| crystal | symmetry | system | method | remark | result |
|---|---|---|---|---|---|
| RbHS | P21/m | neutral rubidium vacancy, 36-atom host supercell | PBEsol | - | average nearest-neighbor outward relaxation at the defect site -0.080 angstrom; largest displacement magnitude among host-lattice atoms 0.685 angstrom |
| MnPt2Al | P4/mmm | (110) surface, 12.1 Å film | HSE06 | not the ground state; doubtful: it includes the strain energy of another functional's geometry | surface energy per unit area 1.62 J m-2 |
| ordered GaTe0.5Se0.5 | P63mc | 2D slab, layer number N = 1 | rev-vdW-DF2 | doubtful | ionization potential (IP) 5.64 eV |
| Ti4AlN3 MAX phase | - | substitutional boron on the nitrogen site (site 2 of 2), dopant: B, 16.7% | PBEsol | - | theoretical highest occupied to lowest unoccupied eigenvalue gap 0.000 eV |
| SrMgAgAuZn | C2 | - | optB88-vdW | doubtful: it includes the strain energy of another functional's geometry | ΔH_mix relative to SrMgAg2Zn (Imm2) and SrMgAu2Zn (Imm2) -23.32 meV/atom |
| Ta5Mo4Pt | P4/mmm | (110) surface, 4.6 Å film | r2SCAN | - | ⟨d_NN⟩ 2.606 angstrom; film thickness (nucleus to nucleus) 2.122 angstrom; shortest interatomic distance d_min 2.568 angstrom |
| Co2PtNi2Al5 | P4mm | neutral platinum-on-aluminum antisite (next to 5 Al, 4 Ni and 4 Pt), 40-atom host supercell | rev-vdW-DF2 | - | density of states N(E) averaged over approximately E_F ± 0.4 eV 0.489 states/eV per atom |
| BaMg4Pd | Pmma | - | r2SCAN | - | density of states N(E) averaged over approximately E_F ± 0.4 eV 0.568 states/eV per atom |
| LuOBiS2 | P4/nmm | - | r2SCAN+D3(BJ) | - | lattice constant a 3.854 angstrom; c lattice constant 13.98 angstrom; crystal density 7.424 g cm⁻³; ⟨d_NN⟩ 2.446 angstrom; average nearest-neighbor distance around Lu (CN = 4) 2.212 angstrom |
| ordered ZnSn0.5Ge0.5WO6 | P-3 | - | PBEsol | - | average ε_∞ 5.883; long-wavelength index of refraction (isotropic average) 2.425; birefringence (n_e − n_o) -0.077 |
| Hf2NbC3 | P-3m1 | - | r2SCAN+rVV10 | - | density of states N(E) averaged over approximately E_F ± 0.4 eV 0.234 states/eV per atom |
| Ge6S3SeTe2 | Pm | neutral Te-on-Se antisite, 48-atom cell | HSE06 | - | theoretical max. energy gap near E_F 0.710 eV; theoretical highest occupied to lowest unoccupied eigenvalue gap 0.710 eV |
| HgAs2 | P-3m1 | - | HSE06 | - | theoretical band-gap energy 0.00 eV |
| NbMo4 | - | (010) film, about 9 Å thick ({110} on the underlying cubic axes) | r2SCAN | - | E_vac − E_F 4.58 eV |
| Sc6Ru5Ge | Immm | - | SevenNet-0 (machine-learned potential) | - | bulk modulus K 140 GPa |
| HfZr3NbN5 | I4mm | neutral Hf vacancy, 50-atom cell, from the pure elements | PET-OMAD-S (machine-learned potential) | doubtful: the cells may differ in a second way, such as a distortion that only some of them made, so their differences needn't come from the stated change | defect formation energy 2.47 eV |